Calculated properties

With PBEsol+D3(BJ), we obtain for Bi3SbSe2Te4 [Pm] an energy of mixing from Sb2SeTe2 and Bi2SeTe2 in the R-3m structure of 1.717 meV/atom.